First-principles data

HSE06 predicts that a random alloy of Ti0.744Zr0.256S2 in P-3m1 has a gaps to the conduction edge at other points (near k = (0, 0.35, 0.33)) of 1.11 eV.
r²SCAN predicts that a random alloy of PdSi0.5Ge0.5 in Pnma has a formation energy of -0.46 eV per atom.